[r2SCAN] barium metasilicate (space group Pnma, #62): average volume per atom = 16 A^3/atom
[r2SCAN, for the best-conducting or the mean polarisation] Sc₂Mo (space group Cmcm, #63) (remark: above a zero of ε1 at 0.87 eV that is too damped to count): ħω_p of the lowest plasmon (most conductive polarisation or polarisation average) = 12.26 eV
[r2SCAN with the gap of G0W0@r2SCAN, with independent particles] Zn₂TaN₃ (space group Cmc2₁, #36), gap: G0W0: highest principal refractive index n_max (λ → ∞) = 2.47, single-oscillator energy E_0 = 7.4 eV
[r2SCAN] calcium pyrovanadate (space group P1̄, #2): static k value = 14
[r2SCAN] BaIn₂Sb₄ (space group Pnma, #62): clamped-ion permittivity ε_∞ computed with the r2SCAN functional = 19.75
[r2SCAN+rVV10] SrCaAl₂Si₂N₆ (space group P1, #1), (011) facet: surface formation energy = 2.0 J/m2
[phonons alone in PBEsol, at 300 K] Zr₃C₂N (space group P3̄m1, #164): electron mean free path λ (300 K) = 14.0 nm
[r2SCAN+U] Cd3Ni3(AsO4)4 (space group P21/c): maximum local moment m_max = 1.70 Bohr magnetons, magnetization = 0.00 T, magnetic energy difference ΔE = E_other − E_FM (lowest-energy other order) = -2 meV per magnetic atom